Computed values

monoclinic HfO2 [P21/c], Ta on Hf's site next to Y on Hf's site, charge -1, spin 1/2, about C1 symmetry, nucleus: Hf with 7 O at 2.01 to 2.28 Å, 3.4 Å from the atom with the most spin
functional: PBEsol on HSE06 geometries
atomic spin population (Voronoi partitioning): 0.017 electrons

4H-silicon carbide, Sc–C defect pair (Sc_Si–C_i), 4H polytype, charge -2, spin 1/2, on the quasi-cubic site of Si, about Cs symmetry, nucleus: C with 4 Si at 1.86 to 1.94 Å, 2.69 Å from the atom with the most spin, mean of 2 alike
functional: r2SCAN on HSE06 geometries
atomic spin population (Voronoi partitioning): 0.033 electrons

c-silicon, Sb–Se defect pair (SbSi–SeSi), charge 0, spin 1/2, about C3v symmetry, nucleus: Si with 4 Si at 2.36 Å, 5.8 Å from the atom with the most spin, mean of 6 alike
functional: PBEsol on HSE06 geometries
remark: probably depends on the cell's size
atomic spin population (Voronoi partitioning): 0.007 electrons